First-principles data

Task: estimate the HSE06 on r²SCAN geometries result for an O atom (bonded to 1 In, 1 Ga and 1 Zn; 3.27 Å from the defect) at interstitial H (charge -1; as a hydroxyl; nearest metals Ga at 2.5 Å, Zn at 2.7 Å, In at 2.8 Å, In at 3.1 Å and In at 3.1 Å) in amorphous InGaZnO4 with a low mass density of 4.75 g cm⁻³ (remark: such values missed their lab check; a learned potential made the glass; metals trap two of the electrons, and in HSE06 such forms are almost never as stable as charge +1; includes a lasting rearrangement of the glass).
Answer: quadrupole coupling C_Q of ¹⁷O 6.05 MHz